Calculated properties

α-cristobalite SiO2(101) with 4.9 single silanols per nm², reaction O-Sb(OEt)2* + H → O-Sb(OEt)* + EtOH (ligand's removal by a hydrogen atom; following O-H* + Sb(OEt)3 → O-Sb(OEt)2* + EtOH; the grafted Sb is bonded to one O of the surface), 1.63 nm² cell by transition-state theory on ωB97M-V//r²SCAN+rVV10 (remark: not checked against measurements; a lower path may exist) => log10(rate/s⁻¹) per free site from the gas at 1 Torr, 100 °C -5.2, log10(rate/s⁻¹) per free site from the gas at 1 Torr, 200 °C -3.1, log10(rate/s⁻¹) per free site from the gas at 1 Torr, 300 °C -1.7, log10(rate/s⁻¹) per free site from the gas at 1 Torr, 400 °C -0.8